Task: estimate the HSE06 result for an As dopant on a Ge site (6-fold site) in titanite-type CaGe2O5 (C2/c, #15) (doped with 25% arsenic).
Answer: theoretical widest gap near the Fermi level 2.753 eV and theoretical gap between filled and empty levels 0.000 eV

Q: What does PET-MAD-S 1.6 (machine-learned potential) give for Na2CdSiSe4 (I-42m, #121)?
A: The volume is 23.8 Å³ per atom.

Task: estimate the r2SCAN result for a Pt dopant on an Ag site in La2AgCu3Al4 (P-4m2, #115) (1 out of 4).
Answer: lattice constant a 4.302 Å, lattice constant c 10.39 Å, mean distance from the doped site to its 4 nearest neighbours 2.469 Å and change in volume per atom -0.498 %

Q: What does HISS give for a (1 0 0)-oriented Ti3Au4Al surface (I4/mmm, #139) (8.8 Å thick layer)?
A: The theoretical band gap is 0.00 eV.

Task: estimate the HSE06 result for an Au dopant on an Ag site in HfPd6Ag (P4/mmm, #123) (1 out of 4) (remark: doubtful: it includes the strain energy of another functional's geometry).
Answer: substitution energy -0.21 eV

Q: What does HSE06 give for a neutral missing Pt atom in Ba2PtGa (R3m, #160) (calculated in a cell of 28 atoms)?
A: The density of states within about 0.4 eV of the Fermi level is 0.781 states/eV per atom.

Q: What does HSE06 give for Ir substituting for In (site 1 of 2) in InSb-IV (Cmcm) (1 in 12) (remark: doubtful: it includes the strain energy of another functional's geometry)?
A: The substitution energy is 0.78 eV.

Q: What does SevenNet-l3i5 (machine-learned potential) give for a (1 0 0)-oriented LaRhPdSi2 surface (I-4m2, #119) (4.1 Å thick layer)?
A: The surface energy is 1.09 J/m².

Task: estimate the DD-r2SCANH result for a neutral missing Na atom in CsRbNa2S2 (P4mm, #99) (calculated in a cell of 48 atoms).
Answer: largest spin moment on one atom 0.192 μB

Q: What does r2SCAN give for neutral antisite Mo on the Co sublattice (site 1 of 6) in NbWMo2Co12 (Imm2, #44) (calculated in a cell of 32 atoms)?
A: The mean outward shift of the defect site's first shell of neighbours is 0.051 Å and the largest shift of a host atom is 0.114 Å.

Q: What does r2SCAN+rVV10 give for S substituting for N (next to 2 Hf and 4 Y) in Y4HfN5 (I4/m) (1 in 15)?
A: The substitution energy is 0.87 eV.

Task: estimate the r2SCAN result for a (1 0 0)-oriented Na2LiPSe4 surface (I-4, #82) (7.1 Å thick layer).
Answer: surface energy 0.22 J/m²

Task: estimate the LDA+SOC result for BaAg2VS4 (I222).
Answer: density of states within about 0.2 eV of the Fermi level 0.464 states/eV per atom, largest spin moment on one atom 0.917 μB and largest orbital moment on one atom, in size 0.020 μB

Q: What does r2SCAN+D3(BJ) give for a two-dimensional crystal of SnPt2Se6 (P-31m, #162) (2-layer)?
A: The ionization potential is 5.87 eV.

Task: estimate the vdW-DF-C09 result for Sb substituting for Te (site 3 of 5) in W4Se3Te5 (P3m1) (1 in 15) (remark: doubtful).
Answer: net spin moment of the cell 0.329 μB and largest spin moment on one atom 0.070 μB

Task: estimate the r2SCAN result for a B dopant on a N site in Hf3Zn3N (Fd-3m, #227) (1 out of 4).
Answer: density of states within about 0.4 eV of the Fermi level 0.516 states/eV per atom